When Li5TcO6 (space group C2/m) is calculated with r²SCAN, the energy above hull is 0.0 meV/atom, the cohesive energy is 4.59 eV/atom and the density is 3.75 g/cm³.

We ran r²SCAN on Er1 Li1 O8 W2 (space group P2/c, no. 13) and found that its nearest neighbours (W–O) is 1.78 Å, its nearest neighbours (Li–O) is 2.04 Å and its nearest neighbours (Er–O) is 2.19 Å.

We ran r²SCAN on C1 Hf1 Sb1 Ti1 (space group P-3m1, no. 164) and found that its colour CIELAB (L*) is 77, its colour CIELAB (a*) is -1, its colour CIELAB (b*) is 11 and its colour CIELAB (C*) is 11.

When Mg5NiRh4 (space group P4/mmm) is calculated with r²SCAN, the shear modulus is 63.5 GPa, the Young's modulus is 162 GPa, the Poisson ratio is 0.28, the density is 6.75 g/cm³, the hydrostatic bulk modulus is 121 GPa and the universal anisotropy index is 0.33.

We ran r²SCAN on Ag1 Ca1 Pd2 (space group P4/mmm, no. 123) and found that its absorption of a small sphere in water (400 to 700 nm) is 18 μm²/μm³ and its absorption of a small sphere in water (700 to 1350 nm) is 7.1 μm²/μm³.

We ran r²SCAN on Mg4ZnSn3 (space group P4/mmm) and found that its states at the Fermi level per eV per atom of its element (Zn 3d) is 0.005, its states at the Fermi level per eV per atom of its element (Sn 5s) is 0.073 and its states at the Fermi level per eV per atom of its element (Sn 5p) is 0.44.

We ran r²SCAN on γ-TeO2 and found that its hole mass (along c) is 2.5 m_e, its hole mass (along b) is 3.6 m_e and its hole mass (along a) is 6.9 m_e.

We ran r2SCAN+rVV10 on Np1 Te8 Tl4 Y3 (space group R-3m, no. 166) and found that its electrons per atom (filled shells, Tl 6s) is 1.9, its band centre from the valence band top (filled shells, Tl 6s) is -5.28 eV, its electrons per atom (filled shells, Tl 6p) is 1.0, its electrons per atom (filled shells, Y 4d) is 1.8, its electrons per atom (filled shells, Np 6d) is 2.0 and its electrons per atom (filled shells, Np 5f) is 4.2.